amorphous InGaZnO4, Ga atom (bonded to 5 O at 1.85 to 2.05 Å), defect-free, quenched sample 7 by r²SCAN with semicore states (remark: such values missed their lab check; a learned potential made the glass) -> quadrupole coupling C_Q of ⁷¹Ga 18.0 MHz